{"formula": "Hf3GaN2", "sg": "Immm", "xc": "PET-OMAD-S (machine-learned potential)", "frequency of the lowest Γ-point optical mode (negative values denote imaginary frequencies) [cm⁻¹]": 29.90}
{"formula": "AgK3H4", "sg": "Imm2, orthorhombic", "xc": "DFT (PBEsol)", "frequency of the lowest Γ-point optical mode (negative values denote imaginary frequencies) [cm⁻¹]": -149.5}